LAK gives Sn2TiSiO6 in R3 (remark: doubtful: it includes the strain energy of another functional's geometry) a formation energy from the elements of -2.5 eV/atom.
r2SCAN+rVV10 predicts that InBN2 in P-4m2 (+0.75% biaxial strain in the (110) plane) has an E_strain of 1.223 meV atom⁻¹ and an average of the two in-plane principal stresses (tension taken as positive) of 2.718 GPa.
LDA gives rhombohedral Hg3ZnS4 in R3m (remark: without LO-TO splitting) a maximum zone-center phonon frequency (no LO-TO splitting) of 330 cm^-1.
r2SCAN+SOC gives hexagonal Ru3Hf3BP2 in P-62m (remark: doubtful: it includes the strain energy of another functional's geometry) a formation energy from the elements of -1.1 eV/atom.
r2SCAN gives TiIrRhPt in Pmmm a DOS near EF (about ±0.4 eV) of 0.513 states/eV per atom and a maximum zone-centre vibrational frequency of the computational cell of 249.8 cm^-1.
r2SCAN gives tetragonal Ga2GeTe in I-42d (remark: doubtful) a static k value of 16.
PET-OMAD-S (machine-learned potential) predicts that rhombohedral Ti3HfS8 in R-3m (remark: doubtful: the cell and its end members may not have kept one structure) has an energy relative to the composition-weighted average of TiS2 and HfS2 in their Fd-3m forms of 10.39 meV atom⁻¹.
When Al0.5In0.5N (alloy, wurtzite, P63mc) is measured, the optical gap is 2.56 eV (film, sputtered on sapphire, degenerate n-type 10^20-10^21 cm-3, Burstein-Moss shifted). HSE06@PBE predicts that trigonal AlInN2 in P3m1 (uniaxial strain ε = +1% along [0001]) has a calculated bandgap of 2.0 eV.
PET-OMat-S (machine-learned potential) predicts that monoclinic Pb2Au2LiNaTe4 in P2 (remark: without LO-TO splitting) has a maximum zone-center phonon frequency (no LO-TO splitting) of 191 cm^-1.
r2SCAN gives monoclinic Sc3SbS3 in Cm a calculated density of 2.618 g/cm³, a mean nearest-neighbour (NN) spacing of 2.459 angstrom, a lattice constant a of 14.27 angstrom, a b-axis lattice constant of 4.275 angstrom, a c lattice constant of 7.467 angstrom and an interaxial angle β in the conventional cell of 100.6 deg.
TASK predicts that tetragonal Sn4Sr in I4/mmm has a DOS near EF (about ±0.2 eV) of 0.373 states/eV per atom.
r2SCAN gives triclinic AlScCdSe3Te in P1 an average electron effective mass of 0.57 m_0.